Calculated properties

At the RPBE level, hcp Ru (10-13)[1-210] symmetric tilt grain boundary containing F (one impurity atom per 0.67 nm²) (remark: the same calculation in r2SCAN missed its lab check) shows a segregation energy at the most stable site, relative to a substitutional site in bulk Ru (negative = favorable segregation) of -1.46 eV.